First-principles data

Q: What does LAK on r²SCAN geometries give for an In atom (bonded to 5 O; to 6 O without the defect; 2.02 Å from the defect) at an O vacancy (charge +2; the missing O was bonded to 3 In; nearest metals In at 2.0 Å, In at 2.3 Å, Zn at 3.3 Å, In at 3.3 Å and In at 3.6 Å) in amorphous In-Zn oxide (In:Zn = 2:1) (remark: such values missed their lab check, which had only other elements; a learned potential made the glass; the structure isn't a minimum in HSE06; includes a lasting rearrangement of the glass)?
A: The indium-115 quadrupolar coupling C_Q is 332 MHz.

Q: What does HSE06 at r²SCAN's lattice give for a S atom occupying an O lattice site complexed with a Ba atom occupying a Hf lattice site in monoclinic hafnium oxide in #14 (charge +2, at a 3-fold site of O, C1 symmetry, atom: the defect's S, with 2 O, 3 Hf and 1 Ba as neighbours)?
A: The Einstein frequency along the stiffest axis (all other atoms fixed) is 561 cm⁻¹.